Cs3Rb3Cl3IBr2 (#35); LDA (remark: doubtful: it includes the strain energy of another functional's geometry); enthalpy of mixing ΔH_mix from the P4mm end members CsRbClBr and CsRbClI: 5.494 meV/atom